Simulation summary

When TlSbTeSe (R3m) is calculated with r2SCAN+rVV10, the mean on-site interatomic force constant (IFC) for Tl is 27 N/m, the mean on-site interatomic force constant (IFC) for Sb is 57 N/m, the mean on-site interatomic force constant (IFC) for Te is 68 N/m and the mean on-site interatomic force constant (IFC) for Se is 49 N/m.
We ran r2SCAN meta-GGA on SnGeO4 (I41md) and found that its refractive index for light polarized perpendicular to the c axis is 2.005 and its n (E ∥ c) is 2.088.
We ran r2SCAN+U on Ba$_{2}$GaMoO$_{6}$ (I4/mmm) (remark: without LO-TO splitting) and found that its highest Γ-point phonon frequency is 770 cm⁻¹.
We ran r2SCAN meta-GGA on Pd(SeO$_{3}$)$_{2}$ (P2$_{1}$/c) and found that its Fröhlich polaron coupling constant for holes is 1.84, its polaron binding energy for holes is 132 meV, its effective mass of the hole polaron is 4.3 m_0 and its mean longitudinal optical phonon energy is 70 meV.
When MoSeS (P-3m1) (at 600 K) is calculated with r2SCAN+rVV10, the phonon frequency below which 50% of the heat is carried for a grain size of 100 nm is 95 cm⁻¹ and the phonon frequency below which 90% of the heat is carried for a grain size of 100 nm is 154 cm⁻¹.
We ran HSE06 with spin–orbit coupling on mobile electrons in normal spinel Mg$_{2}$SnO$_{4}$ and found that its Seebeck coefficient at 600 K and a carrier concentration of 1e+18 cm⁻³ is -438 μV/K, its Seebeck coefficient at 600 K and a carrier concentration of 1e+19 cm⁻³ is -245 μV/K and its Seebeck coefficient at 600 K and a carrier concentration of 1e+20 cm⁻³ is -89 μV/K.
We ran r2SCAN+rVV10 on RbHf$_{2}$Br$_{9}$ (P2/c) and found that its isochoric specific heat capacity (298 K) is 0.250 kJ/(kg K).
We ran HSE06 with spin–orbit coupling on electrons in ilmenite-type LiNbO3 (R-3) and found that its highest power factor normalised by the relaxation time at 300 K is 32 ×10¹⁰ W/(m K² s), its highest power factor normalised by the relaxation time at 600 K is 39 ×10¹⁰ W/(m K² s) and its highest power factor normalised by the relaxation time at 900 K is 41 ×10¹⁰ W/(m K² s).
We ran r2SCAN meta-GGA on BaCu$_{2}$HfS$_{4}$ (I222) and found that its Kurtz–Perry effective second-harmonic generation coefficient d$_{KP}$ is 6.94 pm/V, its maximum SHG coefficient d for parallel pump and harmonic polarizations is 9.48 pm/V and its nonlinear optical Miller delta δ$_{M}$ is 0.059 pm/V.
We ran r2SCAN meta-GGA on Ca$_{2}$SiO$_{4}$ (P2$_{1}$/m) (remark: has imaginary modes) and found that its minimum phonon frequency (negative if imaginary) is -58 cm⁻¹, its phonon cutoff frequency is 1020 cm⁻¹ and its highest longitudinal-optic mode frequency at the Brillouin zone centre is 1020 cm⁻¹.
When Bi$_{7}$Ta$_{3}$O$_{18}$ (P1) is calculated with r2SCAN meta-GGA (remark: signs depend on the cell's orientation), the d$_{11}$ is -0.3 pC/N, the d$_{12}$ is -2.0 pC/N, the d$_{13}$ is 0.7 pC/N, the d$_{14}$ is -7.5 pC/N, the d$_{15}$ is 18.8 pC/N and the d$_{16}$ is 13.9 pC/N.
When mobile electrons in NdAgPb (P6$_{3}$mc) is calculated with HSE06 hybrid DFT, the highest power factor normalised by the relaxation time at 300 K is 2.4 ×10¹⁰ W/(m K² s), the highest power factor normalised by the relaxation time at 600 K is 8.3 ×10¹⁰ W/(m K² s) and the highest power factor normalised by the relaxation time at 900 K is 14 ×10¹⁰ W/(m K² s).
When SrHf$_{4}$(AsO$_{4}$)$_{6}$ (R$\bar{3}$) is calculated with r2SCAN meta-GGA, the u$_{rms}$,∥c(O, 298 K) is 0.130 Å and the rms vibrational amplitude of oxygen in a direction perpendicular to c at 298 K is 0.123 Å.
When dhcp Pr is calculated with r2SCAN meta-GGA, the ΔH$_{f}$ is 0.00 eV per atom.
We ran r2SCAN meta-GGA on NaNbO$_{2}$ (P6$_{3}$/mmc) (calculated at 600 K) and found that its phonon frequency below which 50% of the heat is carried for a grain size of 100 nm is 170 cm⁻¹ and its phonon frequency below which 90% of the heat is carried for a grain size of 100 nm is 303 cm⁻¹.
When Tl$_{2}$Cu$_{2}$NpS$_{4}$ (C2/m) (calculated at 300 K) is calculated with r2SCAN meta-GGA, the lattice thermal conductivity along the a axis within a single 100 nm grain is 0.68 W/mK, the b-axis lattice thermal conductivity of a single 100 nm grain is 0.82 W/mK and the intragrain lattice thermal conductivity along c for a grain size of 100 nm is 0.31 W/mK.
When YPdIn (P$\bar{6}$2m) is calculated with r2SCAN meta-GGA, the resistivity ρ at 300 K is 51.0 μΩ cm.
We ran r2SCAN meta-GGA on Ba$_{2}$PtZrO$_{6}$ (Fm$\bar{3}$m) (calculated at 300 K) and found that its lattice thermal conductivity (k$_{L}$) is 8.9 W/mK, its lattice thermal conductivity κ$_{pure}$ of isotopically pure material is 9.0 W/mK, its lattice thermal conductivity at a grain size of 100 nm is 5.6 W/mK, its lattice contribution to the thermal diffusivity is 3.7 mm²/s, its C$_{V}$ is 2.43 MJ/(m³ K) and its heat-capacity-weighted anharmonic linewidth-to-frequency ratio in percent is 1.5.
We ran r2SCAN and r2SCAN+rVV10 on MgHg$_{2}$Cd$_{2}$Se$_{5}$ (I$\bar{4}$m2) and found that its maximum polar-mode LO frequency ω$_{LO}$ is 313 cm⁻¹.
We ran r2SCAN with spin–orbit coupling on holes in 3R-CaSi2 (R-3m) (remark: The undoped crystal's own electrons and holes change the coefficient by 10 μV/K or more up to 10²⁰ per cm³ at 300 K, up to 10²¹ at 600 K and up to 10²¹ at 900 K, and the second set's often at heavier doping and lower temperature too. Those values, of which some even have their sign reversed, hang on the overlap, and on giving electrons and holes the same relaxation time. r2SCAN can close a real gap) and found that its Seebeck coefficient at 300 K and a carrier concentration of 1e+18 cm⁻³ is -35 μV/K, its Seebeck coefficient at 300 K and a carrier concentration of 1e+19 cm⁻³ is -35 μV/K, its Seebeck coefficient at 300 K and a carrier concentration of 1e+20 cm⁻³ is -34 μV/K and its Seebeck coefficient at 300 K and a carrier concentration of 1e+21 cm⁻³ is 8 μV/K.
When PdAlCrO$_{6}$ (P4$_{2}$nm) (calculated at 300 K) is calculated with r2SCAN meta-GGA, the phonon frequency below which 50% of the heat is carried for a grain size of 100 nm is 140 cm⁻¹ and the phonon frequency below which 90% of the heat is carried for a grain size of 100 nm is 299 cm⁻¹.
We ran r2SCAN meta-GGA on Ba4Ti3O10 (Fmm2) and found that its static dielectric constant ε$_{0}$ is 36.7.
When YCu$_{2}$Ge$_{2}$ (I4/mmm) is calculated with r2SCAN meta-GGA, the intraband plasma frequency Ω$_{p}$ is 4.8 eV, the root-mean-square Fermi velocity is 0.79 ×10⁶ m/s, the logarithmic moment ω$_{ln}$ of the Eliashberg function is 15 meV, the α²F(ω)/ω-weighted RMS phonon energy is 18 meV, the electron-phonon coupling constant λ times mean square phonon energy is 84 meV² and the phonon energy ħω where cumulative λ(ω) reaches λ/2 is 15 meV.
When holes in SrAgAlF6 (P-31c) is calculated with r2SCAN with spin–orbit coupling (remark: The holes are so heavy that they may hop rather than move in bands, which the calculation assumes), the Seebeck coefficient at 300 K and a carrier concentration of 1e+18 cm⁻³ is 838 μV/K, the Seebeck coefficient at 300 K and a carrier concentration of 1e+19 cm⁻³ is 640 μV/K, the Seebeck coefficient at 300 K and a carrier concentration of 1e+20 cm⁻³ is 442 μV/K and the Seebeck coefficient at 300 K and a carrier concentration of 1e+21 cm⁻³ is 242 μV/K.